## amorphous phase of InGaZnO4 (3 K/ps quench), nearest metal to an H on metal at an O vacancy holding one H (charge -1; with two electrons trapped on metals)
LAK ΔSCF on r2SCAN geometries results
remark: not checked against measurements; a learned potential made the glass; some sites may ionize in a larger cell; most sites are probably less stable than at charge +1
1σ of the Zn 2p CLS (N = 7 sites with Zn as that atom): 0.25 eV